According to ωB97X-D3(BJ), the gas-phase oxidative addition Ir(EtCp)(CO) + CH4 → IrH(EtCp)(CH3)(CO) has a Hirshfeld partial charge on the Ir atom of the first reactant of 0.02 e, a bond distance d(C–H) (reactant 2, reacting bond) of 1.10 Å, a Mayer bond order of the reacting C-H bond in the second reactant of 1.00 and a Hirshfeld charge on C in the second reactant of -0.17 e.
At the ωB97X-D3(BJ) level, the gas-phase oxidative addition Ir(hfac)(CO) + H<sub>2</sub>O → IrH(hfac)(OH)(CO) (hfac: hexafluoroacetylacetonate) shows a Hirshfeld partial charge on the Ir atom of the first reactant of 0.16 e, a bond distance d(O–H) (reactant 2, reacting bond) of 0.96 Å, a Mayer bond order of the reacting O-H bond in the second reactant of 1.00 and a Hirshfeld charge on O in the second reactant of -0.33 e.
At the ωB97X-D3(BJ) level, the gas-phase oxidative addition Ir(acac)(CO)2 + H2S → IrH(acac)(SH)(CO)2 (acac: acetylacetonate) shows a Hirshfeld partial charge on the Ir atom of the first reactant of 0.09 e, a bond distance d(S–H) (reactant 2, reacting bond) of 1.34 Å, a Mayer bond order of the reacting S-H bond in the second reactant of 0.99 and a Hirshfeld charge on S in the second reactant of -0.13 e.